DFT results

amorphous Ga-Zn-O with Ga:Zn = 1:2, Zn atom (bonded to 4 O at 1.89 to 2.09 Å), defect-free quenched configuration #4 by HSE06 on r²SCAN geometries (remark: such values missed their lab check; a learned potential made the glass) -> ⁶⁷Zn NMR quadrupolar coupling parameter C_Q 25.4 MHz
antipolar Pbca phase of Hf₀.₅Zr₀.₅O₂ with Ga substituted on 12.5% of the cation sites and 3.12% of the O sites vacant for charge compensation, polar-phase (111) in-plane lattice, ε∥ = +2%, this phase in its lowest-energy epitaxial orientation, single quasirandom Hf₁₄Zr₁₄Ga₄O₆₂ supercell by LDA (remark: not checked against measurements) -> smallest of the three pseudocubic lattice parameters 4.987 angstrom, intermediate-length cell edge in the pseudocubic setting 5.044 angstrom, length of the longest pseudocubic cell edge 5.221 angstrom
quartz (SiO₂) (P3₂21, No. 154), O–Zr complex (Oᵢ–Zr_Si), spin state with total moment 1 μB for defect charge +1 and 0 μB for defect charge 0 by HISS (remark: it has rearranged away from the named sites) -> configuration coordinate displacement ΔQ for the +1/0 transition 12.85 amu^½ Å, max. atomic displacement, +1/0 1.16 angstrom
(CH₃)₃CNH₂(ads) on Mo(110) with an initial EtCp coverage of 2.3 per nm², simulation cell of 1.75 nm² in the surface plane by RPBE//rev-vdW-DF2 (remark: the same calculation in rev-vdW-DF2 missed its lab check on clean surfaces; the clean surface's cell may differ in width) -> ΔΔE_ads vs. clean surface (positive = weaker binding) 0.92 eV
amorphous In-Ga-O with In:Ga = 1:2, Ga atom (bonded to 4 O; to 5 O without the defect; 3.03 Å from the defect) at an O vacancy holding one H (charge +1; as H on metal; the missing O was bonded to 1 In and 3 Ga; nearest metals Ga at 1.9 Å, Ga at 1.9 Å, Ga at 2.4 Å, In at 2.7 Å and Ga at 3.2 Å) by HSE06 on r²SCAN geometries (remark: such values missed their lab check; a learned potential made the glass) -> C_Q(⁷¹Ga) -18.0 MHz
clean (110) surface of tantalum, C atom (in CO; bonded to O, and to 3 Ta of the surface) of the adsorbed product of the step W(CO)5* → W(CO)4* + CO* (earlier: W(CO)6 dissociates at its bond to CO), adsorption density 0.81 nm⁻² by r²SCAN+rVV10 (remark: the product may have lower forms) -> C-O bond distance 1.35 angstrom, d_min(C_ads–Ta_surf) 2.01 angstrom, longest C–Ta(surf) bond length 2.22 angstrom, height z (z = 0 at the top heavy atom of the adsorbate-free surface) 1.3 angstrom
amorphous In-Ga-O with In:Ga = 1:5, O atom (bonded to 2 In and 1 Ga at 1.92 to 2.05 Å), defect-free quenched configuration #7 by HSE06 on r²SCAN geometries (remark: such values missed their lab check; a learned potential made the glass) -> nuclear quadrupole coupling constant C_Q of ¹⁷O 6.07 MHz
Mn substituting for Si at the tetragonal MoSi₂(110)/Ta-terminated WC-type TaN(0001) coincidence interface, substitution at the most compressed Si site, coverage one solute per 0.71 nm², 4 and 9 surface cells matched, relative rotation 0.1°, TaN strained 2.8% and 2.5% by r2SCAN (remark: not checked against measurements; an idealized interface, with no sites tried inside the TaN) -> solute binding energy relative to a substitutional site in bulk MoSi₂, negative if bound -0.19 eV
rutile TiO₂/HfO₂ (101) superlattice, 1/3 cation-layer stacking, stress-free Pc structure, axes of the ideal rutile cell by LDA (remark: not checked against measurements; the cell is polar, so this may be a frozen ferroelectric's response; undoped rutile TiO2 comes out much too soft) -> polarization estimated from nominal ionic charges 7.5 μC/cm²
MgAl₂O₄ spinel, Re atom occupying an Al lattice site (Re_Al) by r²SCAN with HSE06 band edges (remark: spin-orbit coupling matters here, and is left out; less sure for a partly filled d or f shell; a charge may not be stable; an unsure finite-size correction; the carriers may be the host's own; the host's gap may be too narrow) -> E(3+/4+) - E_VBM 0.12 eV, E_CBM - E(3+/4+) 7.06 eV
Si-O bond breaking by acid hydrolysis (H₃O⁺, aqueous) in the Si(OH)F₂-OSiH₃ cluster model of SiO₂, 4 additional explicit H₂O, etchant at 1 mol L⁻¹, associative reaction path by PBE0-D3(BJ)/SMD//B3LYP-D4 (remark: this method missed its lab check; probably too high, as the hydronium must stay beside the bond) -> ΔG of the reactant complex vs. separated reactants (25 °C) 18.4 kJ mol⁻¹, Gibbs free energy of the first transition state (Si-O bond formation) relative to the separated reactants at 25 °C 51.4 kJ mol⁻¹, Gibbs free energy at 25 °C of adduct intermediate Int1 referenced to the infinitely separated reactants 37.9 kJ mol⁻¹, Gibbs free energy of the second intermediate (adduct) relative to the separated reactants at 25 °C 49.1 kJ mol⁻¹, G_rel of the 3rd intermediate (adduct, T = 25 °C, zero at isolated reactants) 53.7 kJ mol⁻¹, G_rel of the 4th TS (Si–O bond-breaking step, 25 °C, separated reactants as reference) 61.7 kJ mol⁻¹
m-ZrO₂, Se atom occupying an O lattice site (Se_O), charge -1, spin 1/2, on the O site with 3 Zr at a mean 2.09 Å, about C1 symmetry, nucleus: O with 4 Zr at 2.14 to 2.28 Å, 2.14 Å from the atom with the most spin by HSE06 -> a_iso(¹⁷O) 1.79 MHz, ¹⁷O dipolar hyperfine coupling T (A∥ = a_iso + 2T) -6.10 MHz, ¹⁷O quadrupole coupling constant -0.42 MHz, ηQ 0.05, N↑ − N↓ in the atom's Voronoi cell 0.067 electrons, Np↑ − Np↓ in the atom's PAW sphere 0.013 electrons
H interstitial near the interfaces of a ZrO₂/SiO₂/Si(001) gate stack, 1.4 Å into the amorphous SiO2 from interface 2, the first interface of SiO2 with ZrO2, bonded to 1 O at charge +1, bonded to 3 Zr at charge -1, Fermi level at the VBM of Si, against H2 molecules by HSE06 (remark: one site in one model; not checked against measurements) -> defect formation energy in charge state +1 -0.28 eV
complexation of [Pt(H₂O)₄]²⁺ by C₁₀H₁₂N₂O₈⁴⁻ in aqueous solution, forming [Pt(C₁₀H₁₂N₂O₈)]²⁻ and releasing 4 H₂O, ligand, in any protonation state: ethylenediaminetetraacetate by ωB97M-V/SMD//B3LYP-D4 with 12 explicit outer waters (remark: this method missed its lab check; the method's mean absolute error on like measurements is 2.5 log units) -> log K for binding at 25 °C 35.4, standard Gibbs free energy of reaction at 25 °C -201.9 kJ mol⁻¹
corundum (Al₂O₃), Ru at an interstitial site (Ruᵢ), charge 0, spin 1, about S6 symmetry, nucleus: O with 4 Al at 1.86 to 2.13 Å and 1 Ru at 2.22 Å, 2.22 Å from the atom with the most spin, mean of 6 alike by HSE06 (remark: the ground state is unsure) -> Np↑ − Np↓ in the atom's PAW sphere 0.045 electrons
zinc blende AlN co-doped with 25% Mg and 12.5% V on the cation sites, σ = 0, single SQS configuration, Al₃₀Mg₁₂V₆N₄₈ by HSE06 on r²SCAN+rVV10 geometries (remark: not checked against measurements) -> ΔEv relative to wurtzite (anion alignment) -0.01 eV, conduction band minimum relative to that of the wurtzite phase, anion-aligned 0.11 eV